ordered ZrTiGe₀.₅Si₀.₅ (space group No. 99), neutral antisite Si on the Ge sublattice, 24 atoms/cell by HSEsol → electronic DOS in a window of about ±0.4 eV centered on the Fermi energy 0.632 states/eV per atom
Ba3SrAu4 (space group Im-3m) by r2SCAN+SOC → electronic DOS in a window of about ±0.4 eV centered on the Fermi energy 0.701 states/eV per atom
ZrPt₅As (space group No. 123) by DFT-LDA → electronic DOS in a window of about ±0.4 eV centered on the Fermi energy 0.417 states/eV per atom
Nb2VAu2 (space group I4/mmm) by DFT (PBEsol) → electronic DOS in a window of about ±0.4 eV centered on the Fermi energy 0.722 states/eV per atom
Pd₅BiSe (space group No. 123), Ge dopant on a Bi site, 1-in-4 replacement by DFT (PBEsol) → electronic DOS in a window of about ±0.4 eV centered on the Fermi energy 0.615 states/eV per atom
Sr3FeN3 (space group P63/m) by DFT (PBEsol) → electronic DOS in a window of about ±0.4 eV centered on the Fermi energy 0.381 states/eV per atom, maximum local spin moment 1.446 μB
LaSc₂NO₂ (space group No. 164), neutral C interstitial, 54 atoms/cell by DFT (PBEsol) → electronic DOS in a window of about ±0.4 eV centered on the Fermi energy 0.247 states/eV per atom
Pt₂SnSi₂ (space group No. 194), Ga dopant on a Sn site, 1-in-8 replacement by r2SCAN meta-GGA → electronic DOS in a window of about ±0.4 eV centered on the Fermi energy 0.280 states/eV per atom
Ba2CuO3 (space group Immm), Al substituting for Cu, 1 in 5 by BEEF-vdW (remark: doubtful: the average over energy may be far from the value at the Fermi level itself, and can even change the other way) → electronic DOS in a window of about ±0.4 eV centered on the Fermi energy 0.116 states/eV per atom
Pd13Pt2Au18 (space group C2), far pair by HISS → electronic DOS in a window of about ±0.4 eV centered on the Fermi energy 0.355 states/eV per atom
2H-TaSe₂ (space group No. 194), Cu dopant on a Ta site, 1-in-8 replacement by DFT-LDA → electronic DOS in a window of about ±0.4 eV centered on the Fermi energy 0.538 states/eV per atom
Ta₂MoSe₄Te₂ (space group No. 156) by HSE12s → electronic DOS in a window of about ±0.4 eV centered on the Fermi energy 0.495 states/eV per atom